Computed values

| Compound | Symmetry | System | Functional | Remark | Result |
|---|---|---|---|---|---|
| Au3CuSn2Sb2 | P2 | 2 + 2 superlattice | r2SCAN+rVV10 | - | density of states within about 0.4 eV of the Fermi energy 0.387 states/eV per atom |
| trigonal Ti<sub>2</sub>NbVCr<sub>2</sub>N<sub>6</sub> | No. 164 | 2/2 SL | DFT-PBEsol | - | density of states within about 0.4 eV of the Fermi energy 0.561 states/eV per atom; spin polarization near the Fermi level 13.93 %; highest spin moment of any atom 2.191 Bohr magnetons |
| Nb2Mo3W3 | R-3m | 2 + 2 superlattice | DFT-r2SCAN | - | density of states within about 0.4 eV of the Fermi energy 0.433 states/eV per atom |
| tetragonal RuIr | No. 129 | 2/2 SL | DFT-PBE | - | density of states within about 0.4 eV of the Fermi energy 0.973 states/eV per atom; isotropically averaged Drude plasma energy 9.231 eV; Drude plasma frequency for light polarized in the basal plane 9.516 eV; intraband plasma energy for polarisation parallel to the c axis 8.632 eV; direction-averaged ρλ 4.305 10⁻¹⁶ Ω m²; basal-plane ρλ 4.024 10⁻¹⁶ Ω m² |
| AgAlTe2 | P3m1 | - | DFT-PBEsol | - | density of states within about 0.4 eV of the Fermi energy 0.227 states/eV per atom |
| trigonal Pb<sub>4</sub>C<sub>2</sub>SnGe | No. 156 | 1/1 SL | TPSS | - | density of states within about 0.4 eV of the Fermi energy 0.367 states/eV per atom |
| Pt | Fm-3m | - | DFT-PBE | doubtful | density of states within about 0.4 eV of the Fermi energy 1.554 states/eV per atom |
| Ti4Si2PbGe | Pmmm | 1 + 1 superlattice | DFT (LDA) | doubtful: the cell's symmetry or starting geometry may have kept it from a lower structure | density of states within about 0.4 eV of the Fermi energy 0.677 states/eV per atom |
| hexagonal MoWRe<sub>6</sub> | No. 187 | 1/1 SL | WC | - | density of states within about 0.4 eV of the Fermi energy 0.979 states/eV per atom |
| VMoSSeTe2 | P3m1 | 2 + 2 superlattice | r2SCAN+rVV10 | - | density of states within about 0.4 eV of the Fermi energy 0.221 states/eV per atom; spin polarization near the Fermi level -16.90 %; highest spin moment of any atom 1.045 Bohr magnetons |
| orthorhombic Pd<sub>2</sub>SnGe | No. 31 | - | WC | - | density of states within about 0.4 eV of the Fermi energy 0.279 states/eV per atom |
| trigonal MgVAsP | No. 164 | 4/4 SL | DFT-r2SCAN | - | density of states within about 0.4 eV of the Fermi energy 0.277 states/eV per atom; spin polarization near the Fermi level -2.99 %; highest spin moment of any atom 1.090 Bohr magnetons |
| tetragonal Y<sub>2</sub>PtAuZn<sub>2</sub> | No. 99 | 2/2 SL | r2SCAN+rVV10 | doubtful: the k-mesh, or the interpolation on it, may be too coarse | density of states within about 0.4 eV of the Fermi energy 0.372 states/eV per atom |
| orthorhombic HfTiGe<sub>2</sub>Si<sub>2</sub> | No. 22 | 1/1 SL | revPBE | - | density of states within about 0.4 eV of the Fermi energy 0.365 states/eV per atom |
| tetragonal YAuZn | No. 107 | - | PW91 | doubtful | density of states within about 0.4 eV of the Fermi energy 0.466 states/eV per atom |
| orthorhombic MnFe<sub>3</sub>Pt<sub>2</sub>Ni<sub>2</sub> | No. 38 | - | DFT-PBE | - | density of states within about 0.4 eV of the Fermi energy 1.008 states/eV per atom; spin polarization near the Fermi level -30.40 %; highest spin moment of any atom 3.104 Bohr magnetons |
| tetragonal HfScN<sub>2</sub> | No. 123 | 1/1 SL | DFT-PBE | - | density of states within about 0.4 eV of the Fermi energy 0.202 states/eV per atom |
| hexagonal Ti<sub>2</sub>Sn | No. 194 | - | DFT-r2SCAN | - | density of states within about 0.4 eV of the Fermi energy 0.732 states/eV per atom |
| WAlB | Cmcm | - | DFT-PBEsol | - | density of states within about 0.4 eV of the Fermi energy 0.206 states/eV per atom |
| trigonal IrPt | No. 164 | 2/2 SL | WC | - | density of states within about 0.4 eV of the Fermi energy 1.352 states/eV per atom |
| hexagonal TiMoS<sub>4</sub> | No. 187 | - | r2SCAN+rVV10 | doubtful | density of states within about 0.4 eV of the Fermi energy 0.172 states/eV per atom |
| orthorhombic Ir<sub>2</sub>Au<sub>3</sub> | No. 71 | - | DFT-PBE | - | density of states within about 0.4 eV of the Fermi energy 1.141 states/eV per atom |
| TaVC2 | P-6m2 | - | DFT-r2SCAN | - | density of states within about 0.4 eV of the Fermi energy 0.436 states/eV per atom; spin polarization near the Fermi level 8.76 %; highest spin moment of any atom 0.933 Bohr magnetons |
| monoclinic TiNiCo<sub>2</sub>Si<sub>2</sub> | No. 14 | 2/2 SL | DFT-r2SCAN | - | density of states within about 0.4 eV of the Fermi energy 0.681 states/eV per atom |